Crystal; Symmetry; Case; Functional; Result
Mn2Mo3O8; P3m1; -; r²SCAN; magnetic moment 0.00 μ_B/atom
Cs2CuF6; I4/mmm; -; r²SCAN; "ρ_calc 4.14 g cm⁻³; ΔE vs. competing phases -45 meV/atom; E_coh 3.39 eV/atom"
Zr3BeSi3; Imm2; -; r²SCAN; volume 16.4 Å^3/atom
Hf3Os2IrGe3 (hafnium osmium iridium germanide); Ima2, orthorhombic; -; r²SCAN; magnetic moment 0.00 μ_B/atom
Hf2GeH4; I4/mcm, tetragonal; -; PBE; "ρ_calc 10.89 g cm⁻³; ΔE vs. competing phases 142 meV/atom; E_coh 3.92 eV/atom; density of states at the Fermi level 0.30 per eV per atom"
K3CoF6 (potassium cobalt fluoride); P-1, triclinic; -; r²SCAN+U; first-step weight loss due to F2 release 6.5 %
Lu7Te8I5; Cm, monoclinic; -; r²SCAN+D4; formation enthalpy -1.54 eV/atom
Cs2TlYF6 (cesium thallium yttrium fluoride); Fm-3m, cubic; -; r²SCAN; magnetic moment 0.00 μ_B/atom
TlCuTiTe3 (thallium copper titanium telluride); P21/m, monoclinic; -; r²SCAN+rVV10; volume 27.0 Å^3/atom
Sr2AgFeO6 (strontium silver iron oxide); I4/m, tetragonal; -; r²SCAN+U; magnetic moment 0.00 μ_B/atom
LuOCl; Pmmn, orthorhombic; -; r²SCAN+rVV10; volume 20.5 Å^3/atom
Bi2AcO4Br; P4/mmm; -; r²SCAN+rVV10; "ρ_calc 8.68 g cm⁻³; ΔE vs. competing phases -43 meV/atom; E_coh 4.87 eV/atom"
Cs2NaAcI6 (cesium sodium actinium iodide); R-3, rhombohedral; -; r²SCAN+rVV10; magnetic moment 0.00 μ_B/atom
Yb-123 (Ba2YbCu3O7); -; -; r²SCAN; formation enthalpy -1.98 eV/atom
CsSr3PtI5 (cesium strontium platinum iodide); Pmmm, orthorhombic; -; rev-vdW-DF2; "ρ_calc 4.57 g cm⁻³; ΔE vs. competing phases 215 meV/atom; density of states at the Fermi level 0.24 per eV per atom"
RbPbF3 (rubidium lead fluoride); Pnma, orthorhombic; -; r²SCAN with spin-orbit coupling; Eg (r2SCAN+SOC) 4.45 eV
ZnCoS2 (zinc cobalt sulfide); I-42d, tetragonal; -; r²SCAN; calculated Eg (direct) 1.43 eV
CaPd2AuBi intermetallic; P4/nmm, tetragonal; -; r²SCAN; formation enthalpy -0.47 eV/atom
KReO2F4; P-421m; -; r²SCAN+rVV10; "ρ_calc 4.01 g cm⁻³; ΔE vs. competing phases -7 meV/atom; E_coh 4.72 eV/atom"
Mn3Co3B2 (manganese cobalt boride); Amm2, orthorhombic; double counting: fixed, kelvin: 600; PBEsol+DMFT at 600 K with a fixed double counting, paramagnetic; "energy gap from paramagnetic DMFT 0.0 eV; maximum persistent local moment μ_loc (one Cartesian component, paramagnetic DMFT) 3.4 μ_B; maximum root-mean-square z component of the instantaneous local moment in DMFT 3.61 μ_B"
zircon-type YVO4; -; -; r²SCAN; magnetic moment 0.00 μ_B/atom
SrCuSeF; P4/nmm, tetragonal; -; r²SCAN; ion-clamped dielectric constant (r²SCAN) 5.33
NiPdH; P4/mmm; j: 0.1, double counting: fixed, kelvin: 600; PBEsol+DMFT at 600 K with J = 0.1 eV and a fixed double counting; relative DMFT spectral weight of the magnetic ions at the poorer gap edge (taken as 0 for no gap or a gap set by a wide band) 0.0 %
Fr2KYCl6 (francium potassium yttrium chloride); I4/m, tetragonal; -; DD-r²SCANH with spin-orbit coupling; calculated energy gap 8.44 eV